First-principles data

Formula & Space group & Case & Method & Remark & Result \\
\hline
monoclinic CaGe8Mg3O20 & Pm & - & PBEsol & doubtful & directionally averaged hole effective mass (harmonic mean) 2.573 m₀ \\
RbBrF2 & R-3m & - & r²SCAN+D3(BJ) & - & directionally averaged hole effective mass (harmonic mean) 2.765 m₀ \\
tetragonal ClCsF & I4/mmm & - & SOGGA & doubtful & directionally averaged hole effective mass (harmonic mean) 5.402 m₀ \\
tetragonal AgBr5K2 & I4mm & - & HSE06 & - & directionally averaged hole effective mass (harmonic mean) 0.320 m₀ \\
trigonal SSeSnZn & P3m1 & 2D form, 1 layer & rVV10 & - & directionally averaged hole effective mass (harmonic mean) 2.011 m₀ \\
trigonal Hf2S6Zr & P-31m & - & rev-vdW-DF2 & - & directionally averaged hole effective mass (harmonic mean) 0.705 m₀; VRH shear modulus G 26.94 GPa; Young's modulus E in the Hill approximation 65.44 GPa; elastic modulus C11 141.0 GPa; elastic modulus C12 26.90 GPa; elastic modulus C13 8.52 GPa \\
orthorhombic CsH2I & Pmmn & - & PBEsol & doubtful & directionally averaged hole effective mass (harmonic mean) 1.466 m₀ \\
K2HgGeSe4 & I-42m & - & vdW-DF3-opt1 & doubtful & directionally averaged hole effective mass (harmonic mean) 1.103 m₀ \\